DFT results

r2SCAN predicts that the orthorhombic B$_{2}$AsP (210) surface (space group No. 33) has a surface energy of 1.49 J/m2.
r2SCAN predicts that orthorhombic NbSrO$_{3}$ (space group No. 20) has a density of 5.54 g/cm³, an energy above competing phases of 98 meV/atom and a cohesive energy of 6.35 eV/atom.
r2SCAN predicts that tetragonal Sn$_{4}$Ba$_{9}$O$_{17}$ (space group No. 82) has a density of 6.54 g/cm³, an energy above competing phases of 13 meV/atom and a cohesive energy of 5.26 eV/atom.
r2SCAN gives tetragonal Cu$_{4}$Ni$_{20}$Ta$_{4}$NaTe$_{4}$ (space group No. 123) a bulk modulus of 66 GPa.
r2SCAN predicts that orthorhombic Mo$_{3}$B$_{4}$ (space group No. 71) has a formation energy of -0.43 eV/atom.
r2SCAN+rVV10, against HSE06's band edges gives H in an interstitial position (H$_\text{i}$) in orthorhombic Pd$_{3}$Cs$_{2}$Te$_{4}$ (space group No. 69) a defect's donor level, below the conduction-band bottom of 0.53 eV, a defect's deepest level, from the nearer band edge of 0.53 eV and a formation energy of interstitial H⁺ at the valence-band top of 1.11 eV.
r2SCAN+rVV10 gives As2Se2S (space group C2/m) a computed least direct gap of 0.94 eV.
r2SCAN predicts that NiIrO3 (space group R3c) has a magnetic moment of 0.20 μB/atom.
r2SCAN predicts that Dy5Zr3Ir2Al2 (space group F-43m) has a shear modulus of 34 GPa and a Young's modulus of 90 GPa.
r2SCAN gives monoclinic Ga$_{3}$Rh$_{10}$Ti$_{7}$ (space group No. 8) an energy above competing phases of 44 meV/atom and a states at Fermi level of 0.65 per eV per atom.
r2SCAN+rVV10 predicts that the orthorhombic Al$_{4}$As$_{2}$S$_{3}$ (100) surface (space group No. 36) has a surface energy of 0.77 J/m2.
HSE06 predicts that triclinic Ta$_{2}$Ca$_{3}$O$_{8}$ (space group No. 2) has a volume of 13.3 Å³/atom.
r2SCAN gives RhIrB2 (space group C2/m) a magnetic moment of 0.00 μB/atom.
r2SCAN gives triclinic HfBi$_{4}$PbSr$_{10}$O$_{24}$ (space group No. 2) a shear modulus of 57 GPa and a Young's modulus of 147 GPa.
r2SCAN+rVV10 gives the (101) surface of orthorhombic ruthenia (RuO$_{2}$) (space group No. 62) a surface energy of 1.19 J/m2.
Slack's formula on r2SCAN's elastic constants gives monoclinic HfTl$_{2}$O$_{3}$ (space group No. 11) a lattice thermal conductivity at 300 K by Slack's formula of 0.7 W/(m K).